Computed values

We ran DFT-HSE06 on LaGe2NbO8 (I-4m2) and found that its theoretical E_g^dir is 4.093 eV.
We ran DFT-r2SCAN on RbTaF6 (Fm-3m) (+2% strain along the [001] axis, no transverse cell relaxation) and found that its theoretical E_g^dir is 7.257 eV.
We ran DFT-HSE06 on SiGe (P63mc) and found that its theoretical E_g^dir is 1.311 eV.
When MgCdTe2 (P-4m2) (biaxially strained by +1.2% in the (001) plane) is calculated with evGW0@r2SCAN, the theoretical E_g^dir is 2.727 eV.